Computed values

With r²SCAN on HSE06 geometries, we obtain for Al on Hf's site next to F on O's site in HfZrO4 [Pc] (polar orthorhombic phase, Hf and Zr in alternate (001) planes, charge +1, spin 1/2, on the O site with 2 Hf and 1 Zr at a mean 2.11 Å, about C1 symmetry, nucleus: O with 1 Al at 1.88 Å and 2 Zr at 2.05 to 2.22 Å, 2.65 Å from the atom with the most spin) (remark: a lower, rearranged state exists) a spin density integrated over the atom's Voronoi cell of 0.048 electrons.
Calculations on a pair made of a substitutional Mg impurity at the Al site and a substitutional Ca impurity at the Al site (MgAl–CaAl) in wurtzite AlN (spin-3/2 center with charge +1, near-Cs symmetry) with DFT-HSE06 (remark: a state with opposed spins is lower; the ground state is unsure) yield a total aluminum spin population of -0.01 electrons, a total calcium spin population of 0.14 electrons, a total magnesium spin population of 0.01 electrons and a total nitrogen spin population of 2.86 electrons.
Calculations on an interstitial Ge atom (Geᵢ) in Ti₂AlC [P6₃/mmc, No. 194] with DFT-r2SCAN (remark: not checked against measurements) yield a solution energy of Ge relative to bulk Ge of 0.28 eV.
With transition-state theory with Eckart tunneling on CCSD(T)//ωB97X-D3(BJ), we obtain for the vapor-phase conversion of SiH₃N(CH₃)₂ and NH₂ into SiH₃N(CH₂)(CH₃) and NH₃ by an abstraction mechanism (remark: this method's rates of abstraction were about tenfold off measurements) a log10 of the high-pressure-limit rate constant (cm³ molecule⁻¹ s⁻¹) at 100 °C of -15.6, a log10 of the high-pressure-limit rate constant (cm³ molecule⁻¹ s⁻¹) at 200 °C of -15.1, a log10 of the high-pressure-limit rate constant (cm³ molecule⁻¹ s⁻¹) at 300 °C of -14.7 and a log10 of the high-pressure-limit rate constant (cm³ molecule⁻¹ s⁻¹) at 400 °C of -14.4.
Calculations on one impact of a neutral 25 eV Ar atom on clean MgO(100) (incident along the normal, aimed at a point 0.1 Å from the highest Mg atom, on a line that passes 0.10 Å from Mg at the top and 0.09 Å from O 2.1 Å below the top, slab at 0 K, at the moment of the greatest force on the projectile) with r²SCAN molecular dynamics (remark: one trajectory, not a mean) yield a F_net on the projectile of 43.4 eV/Å, a projectile–Mg nearest-neighbor distance of 1.51 Å and a projectile depth d below the host's uppermost atom (d < 0 above it) of -1.32 Å.
With HSE06 on r²SCAN geometries, we obtain for an O atom (bonded to 2 In and 1 Ga; 3.28 Å from the defect) at an O vacancy (charge 0; the missing O was bonded to 2 In, 1 Ga and 1 Zn; nearest metals Zn at 1.7 Å, Ga at 1.7 Å, In at 2.4 Å, In at 2.4 Å and Ga at 3.3 Å) in amorphous 4:1:1 indium-gallium-zinc oxide (remark: such values missed their lab check; a learned potential made the glass) a C_Q(¹⁷O) of 6.00 MHz.
Calculations on Nb-doped rutile GeO₂ (P42/mnm) with 4.17% of the Ge sites substituted (1.5×10²¹ cm⁻³) (non-SOC calculation, ordered array of neutral impurities, host at its undoped r2SCAN lattice constants) with DFT-r2SCAN (remark: not checked against measurements) yield an impurity scattering potential for electrons (rms matrix element times cell volume) at q = 0.73 Å⁻¹ and 1.54 eV from the conduction band edge of 26 eV Å³.
Calculations on an O atom (bonded to 3 Ga at 1.82 to 1.94 Å) in amorphous 1:4:1 indium-gallium-zinc oxide (pristine, quenched model 5) with LAK on r²SCAN geometries (remark: such values missed their lab check; a learned potential made the glass) yield a C_Q(¹⁷O) of 6.25 MHz.
With RPBE//r²SCAN+rVV10, we obtain for the ligand transfer F* + SiBr(CH3)3 → Br* + SiF(CH3)3, which hands Br to a top Ga atom (originally bonded to 3 F and 2 O) on β-Ga₂O₃(010) slab with a fluorinated surface holding 11.6 F per nm² (1.37 nm² surface cell) (remark: not checked against measurements; the ligand ends on another atom; the surface is metastable, as it has a lower form) a reaction energy ΔE = E(separated products) − E(separated reactants) of -0.69 eV and a product desorption energy of -0.56 eV.
With DFT-HSE06, we obtain for H interstitial near the interfaces of Hf₀.₅Zr₀.₅O₂ on SiO₂ on Si(001) (0.7 Å into the amorphous SiO2 from interface 2, the first interface of SiO2 with Hf0.5Zr0.5O2, bonded to 1 O at charge +1, bonded to 1 Si at charge -1, Fermi level at the VBM of Si, against H2 molecules) (remark: one site in one model; includes a wider rearrangement of the stack; its depth differs with its charge; not checked against measurements) an E_f (q = -1) of 0.25 eV.
Calculations on 2H-MoSe₂ (space group P63/mmc) with N replacing 1% of the Se atoms (3.2×10²⁰ cm⁻³) (periodically doped bulk layered solid, neutral dopants, cell held at the pristine r2SCAN+rVV10 size and shape, no spin-orbit interaction) with LAK on r²SCAN+rVV10 geometries (remark: not checked against measurements; its carriers are neither clearly free nor bound; the valence band edge is ill-defined) yield a dopant-induced shift ΔE of the lowest-lying sublevel of the minority-spin valence-band edge of -0.226 eV, a minority-spin spectral weight of the lowest level of the split valence band edge of 40 %, a doping-induced energy shift of the second-lowest VBM sublevel, minority spin of 0.221 eV and a minority-spin spectral weight of the second-lowest VBM sublevel of 57 %.
Calculations on initially bare a-InGaZnO₄ with 3.4 HF adsorbed per nm² (1.16 nm² surface cell) with r²SCAN+rVV10 (remark: a rebuilt layer, which a real surface needn't reach; one patch of a glass that a learned potential made) yield a ΔV_vac relative to the unmodified surface, referenced to the bulk-like potential in the slab interior of -0.14 eV.